Computed values

Formula, Space group, System, Functional, Remark, Result
ZrB2, P6/mmm, "In on Zr's site, rich limits set by the pure elements or spontaneous vacancies, ignoring other compounds", r²SCAN, not checked against measurements; may not be converged with the cell's size, heat of solution of bulk indium at the Zr-rich limit 5.68 eV; heat of solution of bulk indium at the B-rich limit 2.48 eV
Ge–Si bond oxidation reaction between GeH2(OH)-SiH3 (cluster representation of SiGe) and the aqueous H2O2/HCl system, -, "+3 explicit H2O, [preassociated etchant] = 1 M, stepwise oxidation", LC-ωPBE-D3(BJ)/SMD//B3LYP-D4, this method missed its lab check; the change with temperature is unreliable; ωB97M-V's barriers for Ge and SiGe are far above those from measured etch rates, base-10 logarithm of the per-bond Eyring rate in s⁻¹ at 80 °C and a pre-associated etchant concentration of 1 mol L⁻¹ -6.7
fluorinated rutile SnO2 (110) facet with 9.3 × 10¹⁴ F atoms/cm², -, "ligand transfer F* + SiHCl(CH3)2 → Cl* + SiHF(CH3)2, which hands Cl to a top Sn atom (originally bonded to 5 O and 1 F), 1.29 nm² surface cell", HSE06-D3(BJ)//r2SCAN+rVV10, r2SCAN+rVV10 missed its lab check on barriers; a lower path may exist; sensitive to the slab's thickness, "activation energy from the adsorbed state 1.17 eV; energy of the transition state relative to the isolated reactants 0.65 eV; reverse activation barrier relative to the adsorbed products 1.87 eV; overall barrier height with desorption, max(Ej − Ei) for state j after state i 1.17 eV"
one chlorine atom introduced into the amorphous W36Si14N50 structure, -, "ensemble average over cells, tunneling effects ignored", r2SCAN + harmonic transition-state theory, "not checked against measurements; a cell of the glass isn't fully settled; the settled glass's own saddles weren't calculated, which makes the barrier unsure; mostly host atoms move at a saddle, so the prefactor is poor; leaves out a cell with no converged saddle; for H in metallic glasses such barriers are mostly above the measured ones; a learned potential made the glass; may be off by several orders of magnitude", decadic logarithm of the 25 °C diffusion constant in m²/s -82.7; decadic logarithm of the 100 °C diffusion constant in m²/s -67.5; decadic logarithm of the 400 °C diffusion constant in m²/s -40.6
Ni2Al3, "P-3m1, no. 164", "Rh in solid solution, chemical-potential range limited by precipitation of the pure elements or by vacancies forming spontaneously, without other compounds as competing phases", RPBE on r2SCAN geometries, the same calculation in r2SCAN missed its lab check; this route is in doubt, "activation energy for Al-vacancy-mediated diffusion at equilibrium under Ni-rich conditions, referenced to the most stable site 3.28 eV; equilibrium activation energy for diffusion by the Al vacancy mechanism, relative to its most stable site (Al-rich limit) 6.75 eV"
wurtzite CdS, P63mc, "Rh on Cd's site, in the growth that favours it most, with chemical potentials relative to the elements of -0.24 eV for Rh and -0.64 eV for Cd", r2SCAN+rVV10 with HSE06 band edges, not checked against measurements, "formation energy (charge +2, Fermi level at VBM) 1.08 eV; formation energy (charge +1, Fermi level at VBM) 1.30 eV; formation energy (charge 0, Fermi level at VBM) 1.96 eV; formation energy (charge -1, Fermi level at VBM) 4.26 eV; midgap formation energy 1.96 eV"
bare Al(111), -, "ordered monolayer of the alkyne C8H6 (R-C≡CH → RCC* + ½ H2, R = phenyl)", r2SCAN+rVV10 on rev-vdW-DF2 geometries, "not checked against measurements; a thicker slab binds a little more weakly; a small difference, which magnifies errors", "ΔE per added molecule (3.63 → 4.15 molecules/nm², ΔE < 0 favorable) -2.2 eV; ΔE per added molecule (4.15 → 4.84 molecules/nm², ΔE < 0 favorable) -0.3 eV"
one Pb atom on free-standing monolayer h-BN with a four-atom hole (one N and its three neighbours) whose 6 rim atoms are replaced by O, -, where it lands, r2SCAN+rVV10, -, atoms-in-molecules (AIM) charge on Pb 0.06 e; atomic moment of lead by Hirshfeld analysis 1.72 μB; total spin magnetic moment 2 μB; shortest Pb-O distance 2.94 angstrom
the reaction NbBr5* → NbBr4* + Br* on Si-terminated NbSi2(10-12) precovered with 16.9 Nb per nm², -, 1.53 nm² cell, r2SCAN+rVV10//rev-vdW-DF2, "the same calculation in rev-vdW-DF2 missed its lab check on clean surfaces' barriers; the surface itself rearranges; counts from the reactant's rearranged layer; the layer is metastable; the clean surface was searched harder than the layer; only an estimate, as no saddle converged; the clean surface's value is doubtful; the top lies below the separated reactants or products", difference in gas-referenced transition-state energy between the covered and clean surfaces (covered − clean) -4.56 eV
SiH3Cl* dissociation into SiH2Cl* and H* on Si-terminated CoSi2(111) with 9.9 preadsorbed Cl atoms per nm², -, surface cell area 1.12 nm², harmonic transition-state theory on r2SCAN+rVV10//rev-vdW-DF2, "the same calculation in rev-vdW-DF2 missed its lab check on clean surfaces' barriers; the surface itself rearranges; the layer has a lower arrangement that the search missed; the layer rearranges into a higher form than its reference, and a lower one may exist; may include a further rebuilding of the surface; DFT didn't follow the whole path", "log10(k1/s⁻¹), forward step, T = 200 °C -10.0; log10(k1/s⁻¹), forward step, T = 300 °C -6.3; log10(k1/s⁻¹), forward step, T = 400 °C -3.7"
MgO, Fm-3m, "Li on Mg's site next to N on O's site, in its lowest form at each charge", DD-r2SCAN, the supercell may bias an open shell's anisotropy; not checked against measurements, "lowest principal value of the defect elastic dipole, q = -1, Fermi energy at the valence-band maximum (expansion positive) 3.4 eV; intermediate principal value of the elastic dipole tensor (positive = expansive) for charge state -1, Fermi level at the VBM 4.0 eV; highest principal component of the elastic dipole tensor, P_max (charge state -1, Fermi level at the valence band maximum, positive for expansion of the host) 4.0 eV"
shorted capacitor of wurtzite Al0.67Sc0.33N (0001) on Pt(111) and under Zr-ended ZrN(111), -, "8 cation planes thick, ordered alloy with zigzag chains of the rarer cation, fcc Pt and rock-salt ZrN strained to fit the film, abrupt single-domain model", r2SCAN+rVV10, not checked against measurements, "polarisation-induced change in mean electron barrier Δφn (both interfaces, up state minus down state) -0.59 eV; Eup − E_down per unit area 2.10 J m⁻²; VTE at which both polarities are equally favorable in energy (first-order estimate) -1.00 V"
Si vacancy decorated with 2 H atoms near the interface of Si3N4 on Si(001), -, 1.2 Å on the silicon side of interface no. 1, r²SCAN, one site in one model; includes a wider rearrangement of the stack; the carrier is trapped on other atoms nearby; not checked against measurements, binding energy (positive if bound) relative to 2 separate atoms of interstitial H 8.5 Å into the Si (Fermi level at mid-gap of Si) 4.36 eV; binding energy (positive if bound) relative to 2 separate atoms of interstitial H 8.5 Å into the Si (Fermi level at the CBM of Si) 4.18 eV
monoclinic ZrO2, P21/c, "Mg on Zr's site next to Ta on Zr's site, charge -2, spin 1/2, about C1 symmetry, nucleus: Zr with 7 O at 1.98 to 2.37 Å, 3.87 Å from the atom with the most spin", PBEsol on HSE06 geometries, hardly checked against measurements for such a metal; the isotropic part lacks core polarization, axial hyperfine parameter b of ⁹¹Zr (defined by A∥ = a + 2b) 1.94 MHz
V_O near the a-ZrO2/a-Al2O3 interface, -, "z = 3.2 Å into a-ZrO2 (z = 0 at interface 1), bonding neighbors: 3 Zr", HSE, one site in one model; a lower structure may be missing; this method missed its lab check, U_eff = E(q+1) + E(q−1) − 2E(q) at q = +1 -0.11 eV
gaseous GeMe3(NCO), -, name: (isocyanato)trimethylgermane, CCSD(T)//ωB97X-D3(BJ), not checked against measurements, VIE 10.14 eV; first adiabatic ionization energy 9.59 eV
a-InGaZnO4 at a low density of 5.24 g/cm³, -, "mean spectrum of 8 random O atoms, melt-quench model no. 6, without defects, 1 eV smearing, energy calibration from the experimental ZnO peak position", r2SCAN with a full core hole, not checked against measurements; a learned potential made the glass, "O K-edge absorption cross section at the 1st of 2 peaks 0.99 Mb; σ_peak (O K-edge, 2nd of 2 peaks) 0.99 Mb"
amorphous Ga2O3, -, "O atom (bonded to 4 Ga at 1.91 to 2.14 Å), undefected host, quenched structure no. 5", LAK on r2SCAN geometries, such values missed their lab check; a learned potential made the glass, C_Q (e²qQ/h) of ¹⁷O 2.60 MHz
amorphous In-Ga-Zn oxide (In:Ga:Zn = 1:2:1), -, "Zn atom (bonded to 4 O and 1 H; to 6 O without the defect; 2.05 Å from the defect) at an O vacancy holding two H (charge 0; as two H on metals; the missing O was bonded to 2 Ga and 1 Zn; nearest metals Ga at 1.7 Å, Zn at 2.6 Å, Ga at 2.6 Å, Ga at 3.1 Å and Ga at 3.1 Å)", r²SCAN, not checked against measurements; a learned potential made the glass; includes a lasting rearrangement of the glass; with the core hole its sign may differ, "initial-state Zn 1s binding energy relative to the average for zinc in the defect-free film 0.15 eV; Zn 1s binding energy shift in the initial-state approximation, relative to the same atom without the defect 0.14 eV"
the reaction TaCpN* + H* → TaN* + CpH* on N-terminated ε-TaN(10-11), -, -, RPBE//rev-vdW-DF2, this method puts whole depositions too far uphill, ΔrE for separately adsorbed species 1.63 eV
GaAs, "F-43m, no. 216", "undissociated screw dislocation with interstitial H at its core,, Burgers vector 1/2⟨110⟩, line along ⟨110⟩, core structure: glide set, reconstructed with a double period, one defect per 16.0 Å of line", r²SCAN, this method missed its lab check in Si, "Eb to the dislocation (q = +1, Eb > 0 attractive) 1.35 eV; Eb to the dislocation (q = -1, Eb > 0 attractive) 1.56 eV"
GaSb, "F-43m, no. 216", "S substituting for Sb at the Sb core of a 30° Shockley partial, Burgers vector 1/6⟨112⟩, line along ⟨110⟩, glide plane (111), core structure: glide set, with its core atoms paired along the line, one defect per 17.3 Å of line", HSE06 on r2SCAN geometries, not checked against measurements; an electronic state is unsure, "thermodynamically stable defect charge state at the core, midgap Fermi level -1 e; stable q (bulk site, EF − EV = Eg/2) 1 e"
GaN, -, "Mn_Ga-Ca_Ga associate, charge 0, spin 3/2, about Cs symmetry, nucleus: Ca with 4 N at 2.21 to 2.29 Å, part of the defect, 3.17 Å from the atom with the most spin", HSE, the isotropic part lacks core polarization, ⁴³Ca Fermi-contact hyperfine constant -0.72 MHz; anisotropic ⁴³Ca hyperfine constant b (A∥ = a + 2b) 0.10 MHz
anatase (TiO2), -, "Zn_Ti defect, charge 0, atom: Zn with 5 O at 1.94 to 2.15 Å, part of the defect", PBEsol ΔSCF on r2SCAN geometries, "such values missed their lab check, which had only other elements; metastable, as the same atoms form a lower defect", Zn 2p XPS chemical shift vs. Zn on the Ti site (q = -2) 0.44 eV